DFT results

| Formula | Symmetry | System | Theory | Hole mass (harmonic mean over directions) [m_e] |
|---|---|---|---|---|
| SnZrHf2O8 | Cmmm | at 1.5 GPa | PBE | 1.895 |